## Rh(CH3NC(CH2)NCH3) adsorbed on Si-terminated MnP-type RhSi(011) (axes b < a < c)
rev-vdW-DF2 results
internal Rh-N bond length of the adsorbate: 2.11 Å